DFT results

CGeMoSn (R3m) by rev-vdW-DF2 => density of states N(E) averaged over approximately EF ± 0.2 eV 0.891 states/eV per atom, average electron speed at the Fermi level 3.811 10⁵ m/s